When the reaction N-H* + Hf(NEt2)4 → N-Hf(NEt2)3* + HNEt2 (first ligand exchange) on β-Si3N4(0001) bearing 6.0 NH2 groups and 6.0 NH groups per nm² (1.50 nm² supercell) is calculated with ωB97M-V//r2SCAN+rVV10 (remark: r2SCAN+rVV10 missed its lab check on barriers), the transition-state energy relative to the adsorbed state is 1.21 eV, the transition state energy with respect to the isolated reactants is 0.14 eV and the activation energy of the reverse reaction starting from the adsorbed products is 0.34 eV.
We ran r2SCAN+rVV10 on the etch step (*O)2SiF2 + H(g) → (*O)SiHF2 + *O• (H• breaking the Si-O back bond, from the Si side; once the site has reacted with 1 HF) on OH-terminated α-cristobalite SiO2(101) (4.9 single silanols/nm²) (1.63 nm² supercell) (remark: this method missed its lab check on barriers; semilocal DFT tends to lower or remove radicals' barriers) and found that its ΔE‡ relative to the adsorbed state is 2.22 eV, its TS energy relative to separated reactants is 2.14 eV, its transition-state energy relative to the final state, E_TS − E_FS is 0.41 eV and its overall activation energy, taken as the largest climb from any state to a later one is 2.22 eV.
We ran RPBE//r2SCAN+rVV10 on the etch step (*Si)2(*SiH)SiF + HF(g) + H2O(g) → (*Si)2SiF2 + *SiH2 + H2O(g) (HF breaking the Si-Si dimer bond, with H2O as the proton's relay; biaxially strained by +2%) on dimerized Si(100)-(2×1) with one terminal Si-H bond per dimer atom (cell area 1.23 nm²) (remark: r2SCAN+rVV10 missed its lab check on barriers; a higher saddle may lie on the way; the saddle covers only part of the step) and found that its intrinsic activation barrier (referenced to the adsorbed reactants) is 1.35 eV, its barrier height relative to the separated reactants is 1.05 eV and its reverse barrier height measured from the adsorbed product state is 2.05 eV.
We ran r2SCAN+rVV10 on the reaction TiCl2* → TiCl* + Cl* (further dissociation; following TiCl4 → TiCl3* + Cl* and then TiCl3* → TiCl2* + Cl*; the grafted Ti is bonded to four Ru of the surface) on bare Ru(0001) (1.01 nm² cell) (remark: not checked against measurements) and found that its activation energy is 0.73 eV and its reverse barrier height E_b,rev is 0.02 eV.
We ran r2SCAN+rVV10 on the reaction CoCp(CO)2 → Co(C5H5)(CO)* + CO* (dissociative adsorption) on pristine W(110) surface (1.13 nm² supercell) (remark: this method missed its lab check on barriers; no saddle was found; the barrier from the intact adsorbed state is unknown) and found that its activation energy relative to the initial point of the path is 0.00 eV.
When the reaction N-H* + MoO2Cl2 → N-MoO2Cl* + HCl (first ligand exchange) on TiN(111), with a full layer of NH in the places of the next N (0.93 nm² cell) is calculated with RPBE//r2SCAN+rVV10 (remark: r2SCAN+rVV10 missed its lab check on barriers; a lower path may exist; other bonds change too; the path was followed in a higher electronic state), the transition-state energy relative to the adsorbed state is 1.51 eV, the transition state energy with respect to the isolated reactants is 1.26 eV, the activation energy of the reverse reaction starting from the adsorbed products is 1.12 eV and the overall reaction barrier, maximum energy rise from any state to a subsequent state, including product desorption is 1.56 eV.
When the reaction PH3 → PH2* + H* (with the H going to the surface's N or O, opening one of the surface's Si-N bonds) on amorphous Si2N2O (1.7 NH2/nm², 3.4 OH/nm², 3.4 NH/nm²) (surface cell area 1.18 nm²) is calculated with ωB97M-V//r2SCAN+rVV10 (remark: r2SCAN+rVV10 missed its lab check on barriers; its edge-sharing tetrahedra may be unusually reactive; one patch of a glass that a learned potential made; the slab has a lower form), the ΔE‡ (from the adsorbed state) is 2.00 eV and the TS energy relative to separated reactants is 1.63 eV.
We ran HSE06-D3(BJ)//r2SCAN+rVV10 on the reaction O-H* + HfCl4 → O-HfCl3* + HCl (first ligand exchange) on hydroxylated α-Al2O3(1-102), with 4.1 terminal OH and 4.1 bridging OH per nm² (1.22 nm² supercell) (remark: r2SCAN+rVV10 missed its lab check on barriers) and found that its activation energy from an intermediate is 1.76 eV, its transition state energy with respect to the isolated reactants is -2.34 eV, its E_a,rev (from an intermediate) is 1.80 eV and its overall reaction barrier, maximum energy rise from any state to a subsequent state, including product desorption is 1.93 eV.
When the reaction Si3H8(g) + H* → Si2H5* + SiH4(g) (exchange with a surface group; the molecule's Si atom gives one of its own H atoms to the leaving group, and takes the surface's) at a surface Ge atom on H-covered Ge(111) (1.25 nm² cell) is calculated with r2SCAN+rVV10 (remark: not checked against measurements), the transition-state energy relative to the adsorbed state is 1.68 eV, the transition state energy with respect to the isolated reactants is 1.40 eV, the activation energy of the reverse reaction starting from the adsorbed products is 2.05 eV and the overall reaction barrier, maximum energy rise from any state to a subsequent state, including product desorption is 1.68 eV.
We ran RPBE//r2SCAN+rVV10 on the reaction C2H5* + H* → C2H6(g) (recombinative desorption) at the two atoms of one dimer (In-C2H5 and P-H) on otherwise clean mixed-dimer InP(001)-(2×4) surface (2.77 nm² supercell) (remark: r2SCAN+rVV10 missed its lab check on barriers; a higher saddle may lie on the way; the surface rearranged as it relaxed) and found that its activation energy is 1.55 eV and its activation energy of the reverse reaction starting from the adsorbed products is 1.94 eV.
We ran rev-vdW-DF2//r2SCAN+rVV10 on the reaction Cl* + H* → HCl(g) (recombinative desorption; both atoms leave one Ge atom) with both atoms from the first of two neighbouring top atoms that aren't dimerised (GeH-Cl and GeH-H) on otherwise H-covered Ge/Si(001)-(2×1) with 1 ML Ge (2.36 nm² supercell) (remark: r2SCAN+rVV10 missed its lab check on barriers) and found that its activation energy is 1.63 eV and its activation energy of the reverse reaction starting from the adsorbed products is 0.63 eV.
We ran r2SCAN+rVV10 on the reaction RuCpEt(CO)2 → Ru(C5H5)(CO)2* + Et* (RuCpEt(CO)2 = dicarbonyl(cyclopentadienyl)(ethyl)ruthenium) on bare Cu(111) (0.88 nm² cell) (remark: this method missed its lab check on barriers; a lower path may exist; the saddle may be that of another motion) and found that its ΔE‡ (from the adsorbed state) is 0.95 eV and its TS energy relative to separated reactants is 0.10 eV.
We ran HSE06-D3(BJ)//r2SCAN+rVV10 on the reaction PH3(g) + CH3* → PH2* + CH4(g) (exchange with a surface group; the molecule's H atom bonds to the surface group's C atom, and the rest of the molecule stays on the surface) at a surface Ga atom on otherwise adsorbate-free GaAs(110) surface (H* on an As next to the site, 1.35 nm² cell) (remark: not checked against measurements) and found that its transition-state energy relative to the adsorbed state is 1.23 eV, its transition state energy with respect to the isolated reactants is 0.18 eV and its activation energy of the reverse reaction starting from the adsorbed products is 1.24 eV.